| Formula | Symmetry | Functional | Wavenumber of the lowest-lying optical phonon at the Brillouin zone centre (negative if imaginary) [cm-1] |
|---|---|---|---|
| monoclinic MgSc<sub>5</sub>Se<sub>6</sub> | C2/m, monoclinic | PET-OMat-S (machine-learned potential) | 19.93 |
| orthorhombic ZrSnS<sub>4</sub> | Imma, orthorhombic | MACE-MPA-0 (machine-learned potential) | 50.44 |
| hexagonal AsSeCl | P6<sub>3</sub>mc, hexagonal | rVV10 | 27.08 |
| trigonal TlCrOsO<sub>6</sub> | P312, trigonal | PBEsol | 26.07 |